First-principles data

wurtzite GaN (P63mc), N antisite on the Ga site (NGa), charge -1, spin 1/2, about Cs symmetry, nucleus: Ga with 4 N at 1.91 to 1.98 Å, 3.0 Å from the atom with the most spin, mean of 2 alike by DD-PBE0 on HSE06 geometries => ⁶⁹Ga quadrupole coupling constant 15.2 MHz, net spin within the atom's Voronoi cell 0.011 electrons